Within r²SCAN molecular dynamics, the recoil ejection of Ga from the surface of bare GaAs(110) (kick 25° from the outward normal at a random open azimuth to the Ga atom, which has 3 Ga-As bonds to the surface and lies 0.66 Å below the highest atom, 1.35 nm² cell at 0 K, one trajectory after a recoil of 6.752 eV) is found to have an elevation of Ga relative to its starting height at an elapsed time of 13.66 fs of 0.52 Å, an elevation of Ga relative to its starting height at an elapsed time of 27.91 fs of 1.02 Å, an elevation of Ga relative to its starting height at an elapsed time of 44.15 fs of 1.51 Å, an elevation of Ga relative to its starting height at an elapsed time of 61.7 fs of 2.01 Å, an elevation of Ga relative to its starting height at an elapsed time of 80.5 fs of 2.50 Å and an elevation of Ga relative to its starting height at an elapsed time of 104.86 fs of 3.07 Å.